Within PET-OMat-S (machine-learned potential), delta-TiH2 in Fm-3m (at 9 GPa) is found to have a lowest zone-center optical phonon frequency (negative if imaginary) of 1186 cm^-1. hcp Nb in #194 was studied in AM05 (remark: doubtful), where its average electron speed at the Fermi level equals 4.858 10⁵ m/s.